crystal & symmetry & system & functional & remark & result \\
\hline
La2PoTe & P4/mmm & - & BEEF-vdW & - & average volume per atom 36.1 Å³/atom \\
Mg2CdZn2O5 & Imm2 & Mn substituting for Zn (site 1 of 2), 1 in 10 & r²SCAN & - & substitution energy -0.49 eV \\
BaIrGe & P213 & (001) surface, 10.1 Å film & vdW-DF & doubtful: it includes the strain energy of another functional's geometry & surface energy 0.96 J/m2 \\
Zr2TaSe6 & R-3 & - & rVV10 & without LO-TO splitting & highest Γ-point phonon frequency 247 cm⁻¹ \\
Al2IrRh & Fm-3m & (110) face, 6.3 Å thick film & HSE & - & electron work function 4.89 eV \\
AsBi3Se2 & C2/c & neutral Se vacancy (site 2 of 2), 36-atom supercell, referenced to the pure elements & r2SCAN+SOC & doubtful: it includes the strain energy of another functional's geometry & formation energy 0.91 eV \\
AlO3V & P2_1/m & (100) face, 14.7 Å thick film & HSE & not the ground state & maximum spin magnetic moment on a single atom 1.695 Bohr magnetons \\
Sr4SiGeO8 & Cmmm & - & HSE & - & Ge–neighbour distance averaged over the 6 closest atoms 1.915 Å \\
Ag2Ca2Ge2La & R-3m & (11-20) face, 9.1 Å thick film & r2SCAN+SOC & - & electron work function 3.12 eV \\
Ta7Nb & I4/mmm & - & r²SCAN & - & cell parameter a 4.673 Å; unit-cell edge length c 13.21 Å; ρ_calc 15.65 g/cm^3; mean nearest-neighbour distance 2.854 Å; smallest interatomic separation 2.852 Å \\
AlPd2 & Pnma & (001) face, 11.7 Å thick film & r²SCAN & - & surface energy 1.79 J/m2 \\
BZr2 & C2/m & - & mBEEF & - & E_form -0.45 eV per atom \\